DFT results

compound	space group	theory	result
TlPb3Se4	Pm-3m	r²SCAN+rVV10	magnetic moment 0.0 μB/atom
tetragonal As<sub>4</sub>CdIn<sub>2</sub>Sn	I-42m	r2SCAN	density 5.55 g/cm^3; energy above the lowest-energy combination of other phases 1 meV atom⁻¹; cohesive energy E<sub>c</sub> 2.87 eV per atom; electronic density of states at the Fermi level N(E<sub>F</sub>) 0.00 per eV per atom